| Formula | Symmetry | System | Theory | Remark | Result | experimental value |
|---|---|---|---|---|---|---|
| Pt2YMg2 | I4/mmm, No. 139 | - | HISS | - | DOS within ~0.2 eV of E_F 0.357 states/eV per atom | - |
| delafossite CoPdO2 | - | -1.2% (0001) biaxial strain | r2SCAN+SOC | - | DOS within ~0.2 eV of E_F 0.121 states/eV per atom; E(ε) − E(0) 3.933 meV atom⁻¹; average in-plane normal stress (+ tensile, − compressive) -5.258 GPa | - |
| SnCdCu2STe3 | Cm, No. 8 | 1.5 GPa | HSE | - | calculated lowest direct band-gap energy E_dir 0.845 eV | - |
| VNb2S3 | R32, No. 155 | - | SCAN | - | DOS within ~0.4 eV of E_F 0.678 states/eV per atom; ΔH_mix relative to NbS (P-6m2) and VS (P-6m2) 23.41 meV atom⁻¹ | - |
| In4NPAs2 | P3m1, No. 156 | +3% (10-10) biaxial strain | GGA-PBEsol | - | DOS within ~0.2 eV of E_F 0.122 states/eV per atom; E(ε) − E(0) 14.17 meV atom⁻¹; average in-plane normal stress (+ tensile, − compressive) 3.133 GPa | - |
| ZrS2 | P6_3mc, No. 186 | +3.6% [0001] uniaxial strain, lateral dimensions fixed | HSE06+D3 | - | calculated lowest direct band-gap energy E_dir 2.586 eV; E(ε) − E(0) 1.298 meV atom⁻¹; stress along the uniaxial loading direction (positive for tension) 0.583 GPa | - |
| In3Pd2Cu | P4/mmm, No. 123 | - | PET-MAD-S 1.6 (machine-learned potential) | - | lowest zone-center optical phonon frequency (negative if imaginary) 55.83 cm⁻¹ | - |
| Mn2GaBi3 | P-4m2 | - | PET-OMat-S (machine-learned potential) | - | V/N 22.8 A^3/atom | - |
| Zn2CdSTe2 | I-4m2, No. 119 | +3% [001] uniaxial strain, lateral dimensions fixed | GGA-PBEsol | - | E(ε) − E(0) 5.171 meV atom⁻¹; stress along the uniaxial loading direction (positive for tension) 2.050 GPa | - |
| MgCd5Se3Te3 | P3m1, No. 156 | - | r2SCAN+D4 | - | CBM effective mass 0.11 m0 | - |
| AuInPd2 | Pmm2 | - | HSE | - | DOS within ~0.2 eV of E_F 0.304 states/eV per atom; average electron speed at the Fermi level 8.384 10⁵ m/s; Hill-averaged shear modulus G_H 26.03 GPa; VRH Young's modulus 73.18 GPa; ν_VRH 0.406; polycrystalline longitudinal sound velocity 3.577 km/s | - |
| Li2AuAs | P63/mmc | - | vdW-DF3-opt1 | - | V/N 16.8 A^3/atom | - |
| SnHf3S8 | P2, No. 3 | - | WC | doubtful: it includes the strain energy of another functional's geometry | E_f -1.19 eV/atom | - |
| PtAlGe | F-43m | - | HSE | doubtful | DOS within ~0.4 eV of E_F 0.280 states/eV per atom | - |
| Sb2Se3 | P-3m1, No. 164 | - | HSE06+D3(BJ) | - | E_f -0.26 eV/atom | Sb2Se3 (phase not stated): formation enthalpy -133 kJ/mol, or -0.2757 eV/atom (298.15 K, derived from enthalpy of mixing at 935 K, liquid mixing calorimetry) |
| Be2AsN3 | Cmc2_1, No. 36 | - | GGA-PBEsol | without LO-TO splitting | maximum zone-center phonon frequency (no LO-TO splitting) 828 cm⁻¹ | - |